| Compound | Case | Method | Remark | Result |
|---|---|---|---|---|
| monoclinic (P21/c) ZrO2 with Ti on 12.5% of the cation sites | stress-free, one quasi-random Zr28Ti4O64 cell | LDA | - | average clamped static dielectric constant 21.7; lowest principal static dielectric constant at constant strain 16.9; middle principal static relative permittivity at fixed strain 23.0; ε<sub>max</sub>^S (static, largest principal value) 25.1 |
| Si-doped tetragonal ZrO<sub>2</sub> (P42/nmc) with 6.25% of the cation sites substituted | clamped to the polar phase's (001) plane at -2% biaxial strain, in its own lowest orientation, one quasi-random Zr30Si2O64 cell | r²SCAN | the same calculation in r2SCAN+rVV10 missed its lab check | average clamped static dielectric constant 36.0; clamped out-of-plane static dielectric constant with the c axis lying in the film plane 44.1; lowest principal static dielectric constant at constant strain 19.2; middle principal static relative permittivity at fixed strain 42.9; ε<sub>max</sub>^S (static, largest principal value) 45.9 |
| perovskite CaTiO3 | (111) film at 0% biaxial strain, space group Pmn21, pseudocubic axes a ≤ b ≤ c, single domain at 0 K and fixed strain | PBEsol | the same calculation in r2SCAN+rVV10 missed its lab check; functionals disagree over twofold along one direction; functionals disagree on whether it's polar; the cell is polar, so this may be a frozen ferroelectric's response; r2SCAN+rVV10 overestimates undoped CaTiO3's permittivity | mean static relative permittivity 290; zero-frequency dielectric constant for E ⊥ film plane 281; static dielectric constant along a 257; b-axis static k value 306; static permittivity ε<sub>c</sub> 306 |
| P21/c HfO<sub>2</sub> co-doped with 12.5% La and 6.25% Ce on the cation sublattice, charge-compensated by vacancies on 3.12% of O sites | stress-free, one quasi-random Hf26La4Ce2O62 cell | HSE06 | - | average clamped static dielectric constant 20.1; lowest principal static dielectric constant at constant strain 17.6; middle principal static relative permittivity at fixed strain 20.8; ε<sub>max</sub>^S (static, largest principal value) 21.9 |
| HfO<sub>2</sub> (polar orthorhombic, Pca2_1) co-doped with La on 6.25% and Gd on 6.25% of cation sites, with charge-compensating vacancies on 3.12% of the O sublattice | stress-free, one quasi-random Hf28La2Gd2O62 cell | r²SCAN | - | average clamped static dielectric constant 23.6; static relative permittivity ε<sub>r</sub> along the long axis a at constant strain 20.3; clamped static relative permittivity along b 24.4; static dielectric tensor component ε<sub>33</sub> at fixed strain, with 3 along the polar axis c 26.3 |
| Ge-doped tetragonal Hf<sub>0.25</sub>Zr<sub>0.75</sub>O<sub>2</sub> (P42/nmc) with 3.12% of the cation sites substituted | stress-free, one quasi-random Zr24Hf7GeO64 cell | LDA | the same calculation in r2SCAN+rVV10 missed its lab check | average clamped static dielectric constant 36.5; lowest principal static dielectric constant at constant strain 21.5; middle principal static relative permittivity at fixed strain 43.7; ε<sub>max</sub>^S (static, largest principal value) 44.4 |
| (001) superlattice composed of the perovskites SrTiO<sub>3</sub> and CaTiO<sub>3</sub> | 1 and 1 cation planes in turn, stress-free, space group Pmc21, pseudocubic axes a ≤ b, single domain at 0 K and fixed strain | PBEsol | the same calculation in r2SCAN+rVV10 missed its lab check; a very soft mode makes the permittivity uncertain normal to the layers; the cell is polar, so this may be a frozen ferroelectric's response; omits the quantum motion that keeps real SrTiO3 non-polar | mean static relative permittivity 240; ε<sub>⊥</sub>(ω = 0) normal to the layers 483; static dielectric constant along a 118; b-axis static k value 118; static permittivity ε<sub>c</sub> 483 |
| vacancy-compensated Mg-doped Pca2₁ HfO<sub>2</sub>, Mg on 3.12% of cation sites and vacancies on 1.56% of O sites | (001) film at -1% biaxial strain, one quasi-random Hf31MgO63 cell | PBEsol | not checked against measurements | average clamped static dielectric constant 21.2; out-of-plane static dielectric constant at fixed strain 22.1; average high-frequency dielectric constant ε<sub>∞</sub> 5.06; static relative permittivity ε<sub>r</sub> along the long axis a at constant strain 18.9; clamped static relative permittivity along b 22.7; static dielectric tensor component ε<sub>33</sub> at fixed strain, with 3 along the polar axis c 22.1 |
| ZrO<sub>2</sub> with the monoclinic P21/c structure, Gd acceptors on 12.5% of the cation sublattice, O-site vacancies (3.12%) providing charge compensation | clamped to the polar phase's (001) plane at 0% biaxial strain, in its own lowest orientation, one quasi-random Zr28Gd4O62 cell | PBEsol | not checked against measurements | average clamped static dielectric constant 20.4; static ε^S<sub>33</sub> in the film frame, long axis along the normal and twofold axis in the plane 17.5; average high-frequency dielectric constant ε<sub>∞</sub> 5.16; lowest principal static dielectric constant at constant strain 17.4; middle principal static relative permittivity at fixed strain 21.5; ε<sub>max</sub>^S (static, largest principal value) 22.3 |
| tetragonal (P42/nmc) HfO2 with Gd on 6.25% of the cation sites and compensating vacancies on 1.56% of the O sites | clamped to the polar phase's (001) plane at +1% biaxial strain, in its own lowest orientation, one quasi-random Hf30Gd2O63 cell | r2SCAN+rVV10 | this method missed its lab check; the tetragonal cell is distorted, and is tetragonal only on average | average clamped static dielectric constant 17.4; clamped out-of-plane static dielectric constant with the c axis lying in the film plane 20.0; lowest principal static dielectric constant at constant strain 13.8; middle principal static relative permittivity at fixed strain 18.2; ε<sub>max</sub>^S (static, largest principal value) 20.3 |
| BaSnO<sub>3</sub> with the perovskite structure | stress-free, space group I4/mcm, pseudocubic axes a ≤ b ≤ c, single domain at 0 K and fixed strain | PBEsol | its symmetry isn't settled; the gap is narrow, which makes responses unsure | mean static relative permittivity 21.4; static dielectric constant along a 21.5; b-axis static k value 21.5; static permittivity ε<sub>c</sub> 21.2 |
| Hf<sub>0.5</sub>Zr<sub>0.5</sub>O<sub>2</sub> with the monoclinic P21/c structure, Eu acceptors on 18.8% of the cation sublattice, O-site vacancies (4.69%) providing charge compensation | stress-free, one quasi-random Hf13Zr13Eu6O61 cell | r²SCAN | - | average clamped static dielectric constant 18.6; lowest principal static dielectric constant at constant strain 16.3; middle principal static relative permittivity at fixed strain 19.3; ε<sub>max</sub>^S (static, largest principal value) 20.2 |
| oxygen-deficient Al-doped rutile TiO<sub>2</sub> (2 Ti-site Al and 1 O vacancy in 16 f.u.) | lowest arrangement found, (110) film clamped to the lattice of MoO2, space group P1, the ideal rutile cell's axes a ≤ b, single domain at 0 K and fixed strain | PBEsol | the same calculation in r2SCAN+rVV10 missed its lab check; the rutile cell can't hold a distortion that may lower it; functionals disagree on whether it's polar; for one orientation of the dopants; the cell is polar, so this may be a frozen ferroelectric's response; undoped rutile TiO2 comes out much too soft | mean static relative permittivity 163; zero-frequency dielectric constant for E ⊥ film plane 66.5; static dielectric constant along a 164; b-axis static k value 152; static permittivity ε<sub>c</sub> 174 |
| vacancy-compensated Sc-doped Pca2₁ HfO<sub>2</sub>, Sc on 12.5% of cation sites and vacancies on 3.12% of O sites | (001) film at +2% biaxial strain, one quasi-random Hf28Sc4O62 cell | LDA | not checked against measurements | average clamped static dielectric constant 23.4; out-of-plane static dielectric constant at fixed strain 24.6; average high-frequency dielectric constant ε<sub>∞</sub> 5.08; static relative permittivity ε<sub>r</sub> along the long axis a at constant strain 21.2; clamped static relative permittivity along b 24.5; static dielectric tensor component ε<sub>33</sub> at fixed strain, with 3 along the polar axis c 24.6 |
| P21/c phase of Hf<sub>0.5</sub>Zr<sub>0.5</sub>O<sub>2</sub> | clamped to the polar phase's (111) plane at +3% biaxial strain, in its own lowest orientation, one quasi-random Hf16Zr16O64 cell | LDA | not checked against measurements | average clamped static dielectric constant 19.8; static relative permittivity perpendicular to the film plane, strain held fixed, long axis inclined about 55° and twofold axis about 55° to the normal, the normal within the obtuse monoclinic angle 20.0; average high-frequency dielectric constant ε<sub>∞</sub> 5.28; lowest principal static dielectric constant at constant strain 16.2; middle principal static relative permittivity at fixed strain 20.9; ε<sub>max</sub>^S (static, largest principal value) 22.5 |
| m-phase HfO<sub>2</sub> (P21/c) with a cerium content of 12.5% of all cations | stress-free, one quasi-random Hf28Ce4O64 cell | HSE06 | - | average clamped static dielectric constant 18.7; lowest principal static dielectric constant at constant strain 16.2; middle principal static relative permittivity at fixed strain 19.1; ε<sub>max</sub>^S (static, largest principal value) 20.9 |
| Hf<sub>0.5</sub>Zr<sub>0.5</sub>O<sub>2</sub> with the monoclinic P21/c structure, B acceptors on 6.25% of the cation sublattice, O-site vacancies (1.56%) providing charge compensation | stress-free, one quasi-random Hf15Zr15B2O63 cell | r2SCAN+rVV10 | - | average clamped static dielectric constant 17.5; lowest principal static dielectric constant at constant strain 15.1; middle principal static relative permittivity at fixed strain 18.1; ε<sub>max</sub>^S (static, largest principal value) 19.3 |
| vacancy-compensated Co-doped Pca2₁ Hf<sub>0.5</sub>Zr<sub>0.5</sub>O<sub>2</sub>, Co on 6.25% of cation sites and vacancies on 3.12% of O sites | stress-free, one quasi-random Hf15Zr15Co2O62 cell | HSE06 | - | average clamped static dielectric constant 22.6; static relative permittivity ε<sub>r</sub> along the long axis a at constant strain 19.6; clamped static relative permittivity along b 23.6; static dielectric tensor component ε<sub>33</sub> at fixed strain, with 3 along the polar axis c 24.7 |
| monoclinic (P21/c) HfO2 with Zr on 50% of the cation sites, with the dopants filling adjacent cation planes in turn, normal to the polar phase's b axis | stress-free, Hf16Zr16O64 cell | LDA | - | average clamped static dielectric constant 18.5; lowest principal static dielectric constant at constant strain 15.1; middle principal static relative permittivity at fixed strain 19.2; ε<sub>max</sub>^S (static, largest principal value) 21.2 |
| Ti-doped tetragonal Hf<sub>0.5</sub>Zr<sub>0.5</sub>O<sub>2</sub> (P42/nmc) with 6.25% of the cation sites substituted | clamped to the polar phase's (111) plane at +3% biaxial strain, in its own lowest orientation, one quasi-random Hf15Zr15Ti2O64 cell | r2SCAN+rVV10 | this method missed its lab check; the tetragonal cell is distorted, and is tetragonal only on average | average clamped static dielectric constant 49.0; static permittivity normal to the film at fixed strain, with its fourfold axis at about 55° to the film's normal 27.9; lowest principal static dielectric constant at constant strain 18.0; middle principal static relative permittivity at fixed strain 31.2; ε<sub>max</sub>^S (static, largest principal value) 97.7 |
| monoclinic ZrO<sub>2</sub> of space group P21/c doped with La at a 3.12% cation-site fraction and Cl at a 1.56% anion-site fraction | stress-free, one quasi-random Zr31LaO63Cl cell | r²SCAN | - | average clamped static dielectric constant 21.0; lowest principal static dielectric constant at constant strain 17.4; middle principal static relative permittivity at fixed strain 21.8; ε<sub>max</sub>^S (static, largest principal value) 23.9 |
| polar orthorhombic (Pca21) HfO2 with N on 9.38% of the anion sites and compensating vacancies on 4.69% of the O sites | stress-free, Hf32O55N6 cell | r2SCAN+rVV10 | - | average clamped static dielectric constant 23.5; static relative permittivity ε<sub>r</sub> along the long axis a at constant strain 20.4; clamped static relative permittivity along b 22.7; static dielectric tensor component ε<sub>33</sub> at fixed strain, with 3 along the polar axis c 27.6 |
| Ce-doped tetragonal Hf<sub>0.5</sub>Zr<sub>0.5</sub>O<sub>2</sub> (P42/nmc) with 12.5% of the cation sites substituted | stress-free, one quasi-random Hf14Zr14Ce4O64 cell | r²SCAN | the same calculation in r2SCAN+rVV10 missed its lab check; the tetragonal cell is distorted, and is tetragonal only on average | average clamped static dielectric constant 44.4; lowest principal static dielectric constant at constant strain 21.9; middle principal static relative permittivity at fixed strain 54.4; ε<sub>max</sub>^S (static, largest principal value) 56.7 |
| Sc/F co-substituted polar orthorhombic Hf<sub>0.5</sub>Zr<sub>0.5</sub>O<sub>2</sub>, Sc at 6.25% of the cation sublattice and F at 3.12% of the anion sublattice | stress-free, one quasi-random Hf15Zr15Sc2O62F2 cell | r2SCAN+rVV10 | - | average clamped static dielectric constant 22.2; static relative permittivity ε<sub>r</sub> along the long axis a at constant strain 19.6; clamped static relative permittivity along b 23.5; static dielectric tensor component ε<sub>33</sub> at fixed strain, with 3 along the polar axis c 23.6 |